DFT results

* SrPbSn2O6 [I-42m, no. 121]: WC (remark: doubtful: it includes the strain energy of another functional's geometry) SrSnO3–PbSnO3 mixing energy (I4/mcm endmembers as reference) -2.213 meV atom⁻¹